First-principles data

substitutional defect Ni_Se in an unsupported 1T-PtSe$_{2}$ sheet one monolayer thick / HSE (remark: such sites, shapes and spins missed their lab check) / total magnetic moment (spin only) in charge state -2: 2 Bohr magnetons / nearest-neighbor Ni–Pt distance in charge state -2: 2.44 Å / Ni Bader charge, charge state -2: 0.61 e
cubic BN, W$_{\mathrm{B}}$ center, neutral, 1 unpaired electron, 1e20 defects/cm³ / PBEsol (partly with r2SCAN force constants) + T-matrix and Boltzmann transport (remark: the same calculation in r2SCAN missed its lab check; leaves out scattering by the defect's spin or reorientation; from a small supercell, whose images affect the defect strongly; the force constants are rough; sensitive to a small gap between the defect's levels) / κ$_{L}$ (300 K, defect mass perturbation only): 324 W m⁻¹ K⁻¹ / LTC at 300 K with the defect modelled solely by changes in interatomic force constants: 343 W m⁻¹ K⁻¹